formula	space group	theory	formation energy [eV per atom]
Li7AgMg48Sc8O64	No. 139	DFT (r2SCAN)	-3.00
Cu8Ag	No. 139	DFT (r2SCAN)	0.05
AgCu2AsTe4	No. 121	hybrid DFT (HSE06)	-0.12
ZrTaOs	No. 129	DFT (r2SCAN)	-0.39